With r2SCAN+rVV10, we obtain for a Ta (110) coating on MoO2 (100) (remark: this method failed its lab check) a work of separation W_sep of 3.10 J m-2, a work of adhesion (lesser of the work of separation and twice the metal surface energy) of 3.10 J m-2 and an equilibrium wetting angle θeq of 85 degrees. With r2SCAN+rVV10, we obtain for an Ag (001) coating on BaF2 (111) (remark: this method failed a lab check: a work of adhesion's change between two substrates) a work of separation W_sep of 0.44 J m-2, a work of adhesion (lesser of the work of separation and twice the metal surface energy) of 0.44 J m-2 and an equilibrium wetting angle θeq of 131 degrees.